Simulation summary

Within RS-DDH, Se substituting for O in SrCu2O2 (space group I41/amd) (1 in 20) is found to have a calculated widest gap near the Fermi level of 3.335 eV and a calculated gap between filled and empty levels of 3.335 eV. As measured, undoped SrCu2O2 (I41/amd) has a band gap of 3.3 eV (298 K).
A neutral aluminum vacancy (VAl) (18-fold site) in ZrCrAlC (space group P-6m2, hexagonal) (32-atom host supercell) was studied in PBEsol+DMFT, where its largest lasting moment of a d shell in the paramagnet equals 1.124 μB and its largest instantaneous moment of a d shell equals 2.272 μB.